Computed values

| formula | symmetry | system | functional | remark | result |
|---|---|---|---|---|---|
| RuCuAl2 | P4/mmm, #123 | -1% biaxial strain in the (100) plane | PBEsol | - | cell volume per atom 13 Å3/atom |
| K4PCl | P-6m2 | - | optB86b-vdW | - | electron band mass 0.18 mₑ |
| InBi2Ga3N6 | P31m, #157 | - | PBEsol | - | cell volume per atom 15 Å3/atom |
| Mg4ZnCdO6 | Pm, #6 | -0.5% biaxial strain in the (001) plane | r2SCAN | doubtful | hole conductivity effective mass (directional harmonic mean) 1.578 mₑ |